Calculations on CaLaAu2As2 in P-3m1 with DFT-LDA yield a density of electronic states g(E) within roughly 0.2 eV on either side of the Fermi level of 0.406 states/eV per atom.